Formula, Space group, Method, Remark, Result
TlNbS3, Pnma, r²SCAN+rVV10, -, energy released on O2 uptake 5.37 eV per molecule; first-step gravimetric O2 capacity 4.2 %
PS4Tl3, P63, r2SCAN meta-GGA, the crystal is unstable, energy released on O2 uptake 4.85 eV per molecule
PRuS, P21/c, r²SCAN+rVV10, the crystal is unstable, energy released on O2 uptake 5.40 eV per molecule
KSbS2, C2/c, r2SCAN meta-GGA, -, energy released on O2 uptake 4.51 eV per molecule; first-step gravimetric O2 capacity 7.1 %